Calculated properties

rigid-ion Morse (force field) gives Ti3SiO8 in No. 12 (+0.8% biaxial strain in the (001) plane) a V/N of 10.0 A^3/atom.